Calculated properties

ordered Sr0.5Ca0.5O [R-3m] was studied in rigid-ion Morse (force field), where its bulk modulus equals 95 GPa.

Mo2Ge3 [I4/mmm] was studied in PBEsol, where its density of states within about 0.2 eV of the Fermi level equals 0.605 states/eV per atom, its shear modulus (Hill average) equals 74.53 GPa, its Young's modulus (Hill average) equals 197.2 GPa, its elastic constant C11 equals 319.0 GPa, its elastic constant C12 equals 125.1 GPa and its elastic constant C13 equals 112.1 GPa.

Within r2SCAN, ordered AlP0.5As0.5 [P-4m2] (-1.2% axial strain in the [001] direction) is found to have a mean transverse strain of 0.396 %.

HfSnO4 [I-4m2] (+1.6% biaxial strain in the (110) plane) was studied in r2SCAN (remark: without LO-TO splitting), where its highest zone-center phonon equals 727 cm-1.

TiCo2Al2 [I4/mmm] was studied in PBEsol, where its lattice constant a equals 2.751 Å, its lattice constant c equals 17.17 Å, its density equals 5.617 g/cm³, its mean distance to the nearest neighbour equals 2.500 Å, its shortest distance from Co to its first shell of neighbours equals 2.397 Å and its longest distance from Co to its first shell of neighbours equals 2.937 Å.

Within r2SCAN, ordered Sn0.4Si0.1Ge0.5 [R3m] (at p = 2 GPa) (remark: without LO-TO splitting) is found to have a highest zone-center phonon of 379 cm-1.

CuAgZnSiSTe3 [P1] ((001) plane strained biaxially by +0.8%) was studied in PBEsol (remark: without LO-TO splitting), where its highest zone-center phonon equals 416 cm-1.

PtSn2S5Se [P3m1] was studied in MACE-MPA-0+D3(BJ) (machine-learned potential), where its shear modulus (Hill average) equals 23.37 GPa, its Young's modulus (Hill average) equals 59.88 GPa, its elastic constant C11 equals 143.1 GPa, its elastic constant C12 equals 54.13 GPa, its elastic constant C13 equals 21.35 GPa and its elastic constant C33 equals 36.23 GPa.

Within HSE06, TaMo3 [P4/nmm] is found to have a calculated band gap of 0.00 eV.

Within HSE06, Ra4BiP3H4 [R3m] is found to have an electron effective mass of 0.48 m_e.

zinc monosulfide (ZnS) [P63mc] (at p = 5 GPa) was studied in HSE06, where its calculated smallest direct gap equals 3.679 eV. Experiment gives ZnS (zincblende, F-43m) at ambient pressure a band gap of 3.7 eV (300 K).

Within r2SCAN, BaVO2 [R-3m] (remark: not the ground state) is found to have a volume of 14.2 Å³/atom.